Calculated properties

At the DFT (r2SCAN) level, BaPdAgGe2 (space group I-4m2, No. 119) shows a dNN(Ge–Ge) of 2.60 Å, a minimum silver–germanium bond distance d_min of 2.64 Å, a minimum palladium–germanium bond distance d_min of 2.64 Å and a minimum barium–palladium bond distance d_min of 3.47 Å.